We ran DFT-PBE on In₄Ga₃BN₈ (Pm, #6) and found that its electron effective mass is 0.07 m₀. We ran DFT-PBEsol on HfZr2SiO8 (I-4) (remark: doubtful) and found that its electron effective mass is 2.56 m₀. We ran AM05 on YAlO3 (Imma) (+0.75% uniaxial strain along [001]) and found that its electron effective mass is 0.79 m₀. When ZnCdSn₂O₆ (Cm, #8) is calculated with DFT-PBE, the electron effective mass is 0.22 m₀. We ran WC on AlBN₂ (R3m, #160) (under biaxial strain of +2% in the (0001) plane, other dimensions fixed) and found that its electron effective mass is 0.42 m₀. We ran DFT-r2SCAN on Pb₂HfZrO₆ (P4/mmm, #123) (using the Pb₂HfTiO₆ cell parameters) and found that its electron effective mass is 0.27 m₀. We ran LAK on SrGa₂TiO₆ (R32, #155) and found that its electron effective mass is 1.15 m₀. When Hf₃SnO₈ (Pm-3m, #221) is calculated with DFT-PBEsol, the electron effective mass is 0.28 m₀. When ferroelectric LiTaO₃ (uniaxial strain ε = +2% along [11-20]) is calculated with DFT-PBEsol, the electron effective mass is 0.82 m₀. When a sheet of Cu2WS2Se2 (+1.6% biaxial strain in its plane) is calculated with PW91, the electron effective mass is 1.11 m₀. When LaPb₂TaO₆ (Pmm2, #25) is calculated with RPBE, the electron effective mass is 0.43 m₀. We ran WC on Si2GeN4 (P21/m) (+3.6% shear strain between [100] and [010]) (remark: doubtful) and found that its electron effective mass is 0.49 m₀. When MgCd₃O₄ (P-43m, #215) is calculated with DFT-PBEsol, the electron effective mass is 0.10 m₀. We ran PBE+D3(BJ) on Mg₂Zn₂TeSe₃ (Fmm2, #42) ((001)-plane biaxial strain: +1.5%) and found that its electron effective mass is 0.14 m₀. We ran DFT-PBE on La3AgSiS7 (P63) (remark: doubtful) and found that its electron effective mass is 1.09 m₀. We ran DFT-r2SCAN on SnGe₂O₆ (C222, #21) and found that its electron effective mass is 0.41 m₀. When SnO₂ (P6₂22, #180) is calculated with rev-vdW-DF2, the electron effective mass is 0.35 m₀. Experiment gives SnO2 (P42/mnm) an electron mass of 0.3 m_e (density-of-states). When Sn₂Ge₂Se₃Te (Pm, #6) is calculated with DFT (LDA), the electron effective mass is 0.27 m₀. When SnGe₃TeSe₃ (Pm, #6) ((001)-plane biaxial strain: +2.4%) is calculated with optB86b-vdW, the electron effective mass is 0.27 m₀. When Sr₂ZrHfO₆ (P4mm, #99) is calculated with DFT-PBE, the electron effective mass is 0.59 m₀. We ran rVV10 on WO3 (Pm-3m) (+0.75% biaxial strain in the (110) plane) (remark: doubtful) and found that its electron effective mass is 0.25 m₀. In experiments on unstrained WO3 (P21/c), the electron mass is 0.9 m_e (298 K, approximate value). We ran GLLB-SC on thortveitite (Sc₂Si₂O₇) (C2/m, #12) ((001)-plane biaxial strain: +3%) (remark: doubtful) and found that its electron effective mass is 2.37 m₀. We ran DFT-r2SCAN on CsRbH₂ (P4/mmm, #123) and found that its electron effective mass is 0.49 m₀. We ran DFT-PBE on MgZn₅O₆ (P3m1, #156) ((10-10)-plane biaxial strain: +1.6%) (remark: doubtful: the differences between the cells may be largely numerical noise or rounding) and found that its electron effective mass is 0.17 m₀.